NiWMo2 (No. 35), uniaxial [100] strain of +1.6%
functional: DFT (PBE)
volume: 15 Å³ per atom

Mg6AuCu (No. 123)
functional: DFT (PBEsol)
formation energy: -0.2 eV per atom